{"compound": "Zr3Nb2GaAl3", "space_group": "P63/mcm", "method": "PBEsol", "net moment [μB/atom]": 0.00}